{"compound": "siloxane-reconstructed bare α-quartz SiO2(0001) after addition of HCl at 7.0 nm⁻²", "system": "recoil ejection of H from the surface, kick along the outward normal to the H atom and not to its ligands, which has 1 H-Cl bond to the surface or its ligands and lies 0.05 Å below the highest atom, 1.44 nm² cell at 0 K", "method": "DFT-r2SCAN", "length of its H-Cl bond to the surface or its ligands (before the kick) [Å]": 1.30, "net Bader charge of the kicked hydrogen atom prior to recoil [e]": 0.39, "average Bader charge on the bonded Cl neighbours prior to recoil [e]": -0.39}